Q: What does r2SCAN give for C15 CaPd2(111) (#227) (top layer Pd, then Ca and, on the other side, top layer Ca, then 3 Pd)?
A: The mean surface energy γ is 1.27 J m-2 and the tensile surface stress averaged over both faces and all in-plane directions is 2.1 N/m.

Task: estimate the r2SCAN result for LaFe2Al8(110) (#55) (top layer 2 Al (out of 3 Al), then Al and, on the other side, top layer Al, then Al (out of 3 Al) and Al).
Answer: mean surface energy γ 1.57 J m-2 and tensile surface stress averaged over both faces and all in-plane directions 1.1 N/m

Q: What does HSE06 give for Mg vacancy in Mg2ZnS3 (Cc) (site 4a at 0 0.08 0)?
A: The ε(3+/2+) − Ev is 0.50 eV, the Ec − ε(3+/2+) is 3.60 eV, the ε(0/2-) − Ev is 1.62 eV and the Ec − ε(0/2-) is 2.48 eV.

Task: estimate the r2SCAN result for Ba2Mg12Sn7(11-20) (#147) (top layer Sn, then Mg).
Answer: E_vac − EF 2.93 eV

Q: What does PBE0 give for lutetium substituting for hafnium neighboring calcium substituting for hafnium in monoclinic HfO2 (remark: the host may rearrange around Ca_Hf–Lu_Hf(-1))?
A: The ε(1-/3-) − Ev is 2.01 eV.

Q: What does r2SCAN+rVV10 give for Sr3Ge2As4(10-1) (#14) (top layer Ge, then GeAs)?
A: The specific surface energy is 0.60 J m-2.

Q: What does r2SCAN with HSE06 band edges give for O vacancy in Ba2(BO3)Br (P-3m1) (in the growth that favours it most) (remark: further charges may be stable)?
A: The formation energy at the VBM for charge state +2 is -4.53 eV, the formation energy at the VBM for charge state +1 is -1.91 eV and the formation energy at the VBM for charge state 0 is 1.37 eV.

Task: estimate the r2SCAN with HSE06 band edges result for carbon substituting for oxygen in alpha-Sr3(PO4)2 (Wyckoff site 6c, atomic coordinates 0, 0, 0.33) (remark: further charges may be stable).
Answer: ε(0/1-) − Ev 4.18 eV, Ec − ε(0/1-) 3.26 eV, ε(1-/2-) − Ev 4.77 eV and Ec − ε(1-/2-) 2.67 eV

Q: What does r2SCAN with HSE06 band edges give for an oxygen interstitial in 4BS (Pb5O4(SO4)) (remark: further charges may be stable)?
A: The number of unpaired electrons in the +2 charge state is 0.00, the number of unpaired electrons in the 0 charge state is 0.00, the number of unpaired electrons in the -1 charge state is 1 and the number of unpaired electrons in the -2 charge state is 0.00.

Task: estimate the r2SCAN with HSE06 band edges result for zirconium substituting for gallium in zinc-blende GaAs (#216).
Answer: ε(1+/0) − Ev 1.05 eV and Ec − ε(1+/0) 0.31 eV

Q: What does r2SCAN+rVV10 with HSE06 band edges give for oxygen substituting for arsenic in luzonite-type In0.25Ga0.75As?
A: The E_ZPL (hole capture, initial charge -1) is 0.52 eV, the lattice relaxation energy for hole capture by the -1 charge state is 0.47 eV, the average vibrational quantum for hole capture by a center of charge -1 is 18 meV, the lower bound on the electron–phonon coupling strength (Huang–Rhys S) for hole capture at defect charge -1 is 26.1 and the classical activation barrier to radiationless hole capture at a centre of charge -1 is 0.00 eV.

Q: What does r2SCAN+rVV10 give for the (010) surface of In2Te3 (Imm2) (ending in In over Te)?
A: The change in distance of the outermost In atoms from the slab midplane on relaxation is -0.41 Å.

Q: What does r2SCAN with HSE06 band edges give for titanium substituting for niobium in BaNbSbO6 (#163)?
A: The zero-phonon line for electron capture in charge state 0 is 2.55 eV, the E_rel (e⁻ capture at q = 0) is 1.53 eV, the mean energy of the phonons coupled to electron capture by a center of charge 0 is 61 meV, the Huang–Rhys factor S (lower bound, electron capture, q = 0) is 25.2, the classical electron capture barrier ΔEb (initial charge 0) is 0.17 eV and the emission peak energy for radiative electron capture in charge state 0 is 1.01 eV.

Q: What does r2SCAN give for Wadsley–Roth Nb9VO25(100) (top layer O, then Nb (out of NbO), O (out of NbO2), half a plane of O, NbO (out of NbO2), O (out of NbO) and O)?
A: The energy of occupied surface states above the valence band maximum is 0.46 eV and the isotropic surface stress f (tensile positive) is 2.0 N/m.

Q: What does HSE06 give for AsP5 (#8)?
A: The calculated electronic band gap of a single layer is 1.58 eV.

Q: What does DD-RSH-CAM give for Zn on Se's site in ZnBeSe2 (I-42d)?
A: The ε(1-/2-) − Ev is 3.69 eV and the Ec − ε(1-/2-) is 0.35 eV.